DFT results

PBE gives BaLaAu$_2$Ge$_2$ (P$\bar{3}$m1, #164) an average volume per atom of 27 Å3/atom.
PBE predicts that LaZrAs (P4/nmm, #129) has a total magnetic moment per atom of 0.1 μB per atom.
r2SCAN+rVV10 predicts that the (01$\bar{1}$5) surface of β-molybdenum diboride has a surface energy per unit area of 3.2 J m⁻².
r2SCAN predicts that YCuIn (P-62m) has a theoretical energy band gap of 0.0 eV.
r2SCAN+rVV10 gives Rb$_2$CaMgCl$_6$ (P$\bar{3}$m1, #164) a ΔH$_f$ of -2.4 eV atom⁻¹.
r2SCAN predicts that ZnPtF$_6$ (R$\bar{3}$, #148) has a total magnetic moment per atom of 0.0 μB per atom.
PBEsol predicts that MgIrGa (Pnma, #62) has an average volume per atom of 16 Å3/atom.
r2SCAN gives 4H-SiC, doped with 10^19.5 cm⁻³ Al, grown at 1970 °C with anion share 1 a base-10 logarithm of the hole concentration per cm³ of 18.75, a log10(compensating charge concentration [cm^-3]) of 13.85, a log₁₀(solubility/cm⁻³) of 20.44 and a supersaturation of the dopant of -0.864 eV.
rev-vdW-DF2 gives Tl$_2$SrXeS$_2$ (R$\bar{3}$m, #166) an average volume per atom of 36 Å3/atom.
PBE predicts that La$_3$IrIn (Pm$\bar{3}$m, #221) has a total magnetic moment per atom of 0.0 μB per atom.
PBEsol predicts that RbAcMo$_2$O$_8$ (I$\bar{4}$, #82) has a crystal density of 5.53 g/cm3.
RPBE predicts that the (110) surface of SrCoN (Cmcm) has a H adsorption energy (RPBE) of -0.08 eV.